According to DFT (r2SCAN), the complex formed by carbon on the oxygen site and a hydrogen interstitial (C_O–H_i) in ferroelectric orthorhombic HfO2 (charge -3, at a 4-fold site of O, C1 symmetry, local vibrational mode: the 3rd highest of 4) has a fraction of the mode's kinetic energy localized on the defect's H atom of 0.90, a fraction of the mode's kinetic energy on one O atom 2.25 Å from the defect H atom of 0.03 and a fraction of the mode's kinetic energy on one O atom 2.28 Å from the defect H atom of 0.02.

According to DFT (r2SCAN), the complex formed by a nitrogen interstitial and a nitrogen interstitial (N_i–N_i) in GaN (charge +2, Cs symmetry, local vibrational mode: the 7th highest of 8 found about its light atoms, shared by the defect's N and N, in a phonon gap) (remark: the defect has a further local mode, which wasn't calculated) has a fraction of the mode's kinetic energy on the other of the two defect N atoms of 0.47, a proportion of the vibrational mode's kinetic energy carried by one atom of the defect's nitrogen pair of 0.31, a fraction of the mode's kinetic energy on a Ga atom 1.90 Å from the defect's N atom of 0.04, a fractional contribution to the kinetic energy of the mode from one nitrogen atom located 1.36 Å from the defect nitrogen of 0.04 and a polar angle θ of the displacement relative to c (other N of the two in the defect) of 90 degrees.